First-principles data

Within DD-RSH-CAM, hydrogen in an interstitial position in cuspidine-type Pr₄Ga₂O₉ (remark: 4f levels left out) is found to have a (-1/+1) transition level above the valence band of 5.10 eV and a (-1/+1) transition level below the conduction band of 1.56 eV.
Interstitial tin diffusion in zinc-blende CdTe (q=+2) was studied in r2SCAN (remark: this method missed its lab check), where its E_mig for diffusion in three dimensions equals 0.81 eV.
Within r2SCAN, the SrNb₂O₆(201̄) surface in C2/m (terminated by O over Nb) is found to have a change in distance of the outermost O atoms from the slab midplane on relaxation of -0.33 Å.
Within r²SCAN+rVV10, HfW₂O₈ in P3̄m1 is found to have a spin-orbit-corrected cohesive energy E_coh of 6.77 eV per atom.
Within r2SCAN, the NaSnS₂(0001) surface in R3̄m (terminated by a half layer of Na over S) is found to have a change in distance of the outermost Na atoms from the slab midplane on relaxation of -0.36 Å.
Within r²SCAN+rVV10, OsHBrCl₆ in P1 is found to have a bulk layer spacing d of 5.25 Å and a closest atomic contact between neighboring layers of 3.54 Å.
Al on Ge's site next to a vacancy of O in rutile GeO2 in P42/mnm was studied in r2SCAN, where its metastable (0/+1) donor level above the valence band equals 2.08 eV and its metastable (-1/0) acceptor level above the valence band equals 1.82 eV.
BiCO₃ in R3̄m was studied in r²SCAN+rVV10, where its formation energy equals -1.4 eV per atom.
Fe₂AlO₄ in I4̄m2 was studied in r²SCAN+U, where its magnetization M equals 0.0 μ_B/atom.
F on O's site next to Zr on Y's site in cubic Y2O3 in Ia-3 was studied in HSE06, where its (+1/+2) double donor level above the valence band equals 4.53 eV, its (+1/+2) double donor level below the conduction band equals 1.13 eV, its (0/+1) donor level above the valence band equals 4.72 eV, its (0/+1) donor level below the conduction band equals 0.94 eV, its (-1/0) acceptor level above the valence band equals 5.27 eV and its (-1/0) acceptor level below the conduction band equals 0.39 eV.
Within r2SCAN, AlV₂O₄ in I4₁/amd is found to have a d_NN(Al–O) of 1.78 Å and a d_NN(V–O) of 2.05 Å.
Within r²SCAN with HSE06 band edges, MgSn₂O₅ in Cmcm is found to have a p-type doping limit above the VBM of 1.72 eV and an n-type doping limit (E_CBM − E_F) of -0.60 eV.